Q: What does HSE06-D3//r2SCAN+rVV10 give for adsorption structure of SiH3(NiPr2) on bare, non-hydroxylated m-HfO2(001) (coverage 0.95 per nm², reacted: split into SiC6H16N (on Hf and O) and H (on Hf), 1 Si-H bond opened) (remark: not checked against measurements; the surface is metastable, as it has a lower form; other products may be lower)?
A: The reactive chemisorption energy, gas-phase reference (negative = exothermic) is -2.92 eV.

Q: What does r2SCAN+rVV10 give for adsorption structure of SiBr4 on bare, non-hydroxylated m-ZrO2(-111) (coverage 0.75 per nm², reacted: split into SiBr3 (on O and Zr) and Br (on Zr), 1 Br-Si bond opened) (remark: not checked against measurements; other products may be lower)?
A: The reactive chemisorption energy, gas-phase reference (negative = exothermic) is -3.14 eV.

Task: estimate the RPBE-D3//r2SCAN+rVV10 result for SiH2(NHtBu)2 adsorbed on bare bixbyite In2O3(111) (coverage 0.56 per nm², reacted: split into SiC8H21N2 (on In and O) and H (on O), 1 Si-H and 1 N-H bonds opened and 1 N-H bond formed) (remark: not checked against measurements; electrons probably enter the slab's conduction band, so it's sensitive to the cell and method; other products may be lower).
Answer: reactive chemisorption energy, gas-phase reference (negative = exothermic) -3.77 eV

Q: What does RPBE-D3//r2SCAN+rVV10 give for MoO2Cl2/Si(100)-(2×1)-Br (one Br bonded to each dimer atom) (coverage 0.85 per nm², reacted: MoO2Cl2Br (with Br from the surface, on Si)) (remark: not checked against measurements; other products may be lower)?
A: The reactive chemisorption energy, gas-phase reference (negative = exothermic) is 0.02 eV.